Simulation summary

Q: What does r2SCAN give for CoZnGa (Pmmm)?
A: The mass density is 7.31 g/cm³, the crystal binding energy relative to isolated atoms is 3.16 eV atom⁻¹ and the DOS(EF) is 0.253 per eV per atom.

Q: What does r2SCAN give for V9Fe4B2 (Cmmm)?
A: The magnetization M is 0.00 μB/atom.

Q: What does r2SCAN give for MnFe2Ni9 (P-3m1)?
A: The cell volume per atom is 11.0 Å³ per atom.

Q: What does r2SCAN+rVV10 give for HfZrSn2O6 (Pc)?
A: The ΔHf is -2.81 eV atom⁻¹.

Q: What does r2SCAN give for TiMoSi2 (P21)?
A: The mass density is 5.68 g/cm³, the energy relative to competing phases is 171 meV per atom, the crystal binding energy relative to isolated atoms is 5.39 eV atom⁻¹ and the DOS(EF) is 0.38 per eV per atom.

Q: What does r2SCAN+U give for YCu3InTc3O12 (R-3)?
A: The magnetization M is 0.30 μB/atom.

Q: What does r2SCAN give for Cu3GaO6 (I41/amd)?
A: The magnetization M is 0.00 μB/atom.

Q: What does PBEsol give for V3Al (Pm-3n)?
A: The ΔHf is -0.12 eV atom⁻¹.

Task: estimate the r2SCAN+rVV10 result for MnTiTe2 (P-3m1).
Answer: maximum atomic magnetic moment μ_max 4.23 μB, saturation magnetization 0.00 T, magnitude of the spin polarization at the Fermi level 0.00 % and E(lowest non-FM order) − E(FM) -30 meV per magnetic atom

Task: estimate the HSE06 result for Mg4B6O13 (I-43m).
Answer: calculated VBM–CBM gap 6.76 eV

Task: estimate the r2SCAN result for PbCu2O4 (I4_1/a).
Answer: ΔHf -0.85 eV atom⁻¹

Task: estimate the r2SCAN+rVV10 result for Ag2ZnPtS4 (P1).
Answer: ΔHf -0.40 eV atom⁻¹

Task: estimate the r2SCAN+rVV10 result for SrAuSb (F-43m).
Answer: bulk modulus 57 GPa

Task: estimate the r2SCAN+rVV10 result for Mn2NbGa (Fm-3m).
Answer: ΔHf -0.21 eV atom⁻¹

Task: estimate the r2SCAN+U result for the (110) face of molybdenum trifluoride (MoF3) (Cmcm).
Answer: E_surf 0.60 J/m²

Q: What does r2SCAN+rVV10 give for Au2SbSe3 (C2/c)?
A: The mass density is 7.81 g/cm³, the energy relative to competing phases is 69 meV per atom and the crystal binding energy relative to isolated atoms is 3.18 eV atom⁻¹.

Task: estimate the r2SCAN result for CoPd6PtSi4 (P-62m) (remark: the magnetic order is undecided).
Answer: maximum atomic magnetic moment μ_max 1.63 μB, magnitude of the spin polarization at the Fermi level 5 % and E(lowest non-FM order) − E(FM) -19 meV per magnetic atom

Q: What does r2SCAN+rVV10 give for InReS3 (P-1)?
A: The mass density is 6.04 g/cm³, the energy relative to competing phases is 56 meV per atom and the crystal binding energy relative to isolated atoms is 4.61 eV atom⁻¹.

Task: estimate the r2SCAN+U result for LiNi5CoO8 (Immm) (remark: not an altermagnet).
Answer: maximum spin polarization of the current over all directions 0.00 %, largest altermagnetic band splitting 0.00 eV and average altermagnetic spin splitting 0.000 eV

Task: estimate the r2SCAN+U result for SrLa2MnO6 (C2/c).
Answer: ΔHf -3.11 eV atom⁻¹

Task: estimate the r2SCAN result for wurtzite manganese mononitride.
Answer: modulus of rigidity 44 GPa and modulus of elasticity 121 GPa

Task: estimate the r2SCAN result for CeOsIr (Imma).
Answer: mass density 15.86 g/cm³, energy relative to competing phases 47 meV per atom, crystal binding energy relative to isolated atoms 6.93 eV atom⁻¹ and DOS(EF) 1.27 per eV per atom

Task: estimate the r2SCAN result for the (001) face of Mn2Be (I4/mcm).
Answer: E_surf 2.35 J/m²

Q: What does r2SCAN give for silver trifluoride (AgF3) (P6_122)?
A: The cell volume per atom is 14.1 Å³ per atom.